Computed values

We ran rev-vdW-DF2 on r²SCAN+rVV10 geometries on the reaction Si-O + CH3OH → Si-OCH3 + H-O of one molecule with one Si-O bond in non-crystalline SiO2 (at one 1.64 Å bond picked for a low transition state, with the attacked Si bonded to 4 O, and the leaving O to 2 Si at an angle of 128° to the bond) (remark: barely checked against measurements; a learned potential made the glass; probably about 0.2 eV too low, to judge by coupled cluster on molecules) and found that its transition-state energy relative to the gas-phase molecule and pristine glass is 0.26 eV and its barrier height from the molecule's lowest-energy configuration adjacent to the bond is 0.44 eV.

We ran rev-vdW-DF2//r²SCAN+rVV10 on the reaction O-[C4H12NSi]* + Mo(NMe2)4 → O-Mo(NMe2)3* + [C4H12NSi]NMe2 (Mo(NMe2)4 = tetrakis(dimethylamido)molybdenum) at a full inhibitor layer of bis(dimethylamino)dimethylsilane (bound by SiMe2(NMe2)2 + H* → SiC4H12N* + C2H7N; 1.8 per nm²), less one molecule per cell, on a-Al2O3 (7.2 OH/nm²) (1.11 nm² cell) (remark: not checked against measurements; from a constrained structure, not a true saddle; one patch of a glass that a learned potential made; the slab has a lower form; the true top may be higher) and found that its transition-state energy relative to the separated reactants is 1.57 eV.